ZrMoSi in No. 62, (010)-oriented surface, 5.2 Å film by DFT (r2SCAN) => work function 3.95 eV